{"compound": "SrMg6Ag2", "space_group": "P4/mmm", "method": "r²SCAN", "formation enthalpy [eV atom⁻¹]": -0.1}
{"compound": "Pt8Sr2P", "space_group": "Amm2, orthorhombic", "method": "r²SCAN", "formation enthalpy [eV atom⁻¹]": -0.8}
{"compound": "Pa3LiK4S8", "space_group": "R-3m, rhombohedral", "method": "r2SCAN+rVV10", "formation enthalpy [eV atom⁻¹]": -1.7}
{"compound": "CrMgB4", "space_group": "Pbam, orthorhombic", "method": "r²SCAN", "formation enthalpy [eV atom⁻¹]": -0.3}
{"compound": "CuNiZr", "space_group": "I4mm, tetragonal", "method": "r²SCAN", "formation enthalpy [eV atom⁻¹]": -0.3}
{"compound": "Fr2SnSeS2", "space_group": "C2/m", "method": "r2SCAN+rVV10", "formation enthalpy [eV atom⁻¹]": -1.1}
{"compound": "CuSbAsTe", "space_group": "R-3m, rhombohedral", "method": "r2SCAN+rVV10", "formation enthalpy [eV atom⁻¹]": 0.0}
{"compound": "Pt2RhSc5", "space_group": "Pbam, orthorhombic", "method": "r²SCAN", "formation enthalpy [eV atom⁻¹]": -1.0}
{"compound": "FeScC2", "space_group": "Amm2, orthorhombic", "method": "r²SCAN", "formation enthalpy [eV atom⁻¹]": -0.3}
{"compound": "Au3Co2Ti3", "space_group": "P-62m, hexagonal", "method": "r²SCAN", "formation enthalpy [eV atom⁻¹]": -0.4}
{"compound": "CsBaNiCl6", "space_group": "I-4m2", "method": "r2SCAN+U+rVV10", "formation enthalpy [eV atom⁻¹]": -1.8}
{"compound": "Ni8RuRh2", "space_group": "C2/m", "method": "r²SCAN", "formation enthalpy [eV atom⁻¹]": 0.0}
{"compound": "NaSc2PaO6", "space_group": "R3", "method": "r²SCAN", "formation enthalpy [eV atom⁻¹]": -3.5}
{"compound": "Au3Ag2Ba3", "space_group": "Cmcm, orthorhombic", "method": "r²SCAN", "formation enthalpy [eV atom⁻¹]": -0.6}
{"compound": "PtLi2TeO6", "space_group": "Pnn2, orthorhombic", "method": "r²SCAN", "formation enthalpy [eV atom⁻¹]": -1.4}
{"compound": "Re8Sc5Si12", "space_group": "Amm2, orthorhombic", "method": "r²SCAN", "formation enthalpy [eV atom⁻¹]": -0.6}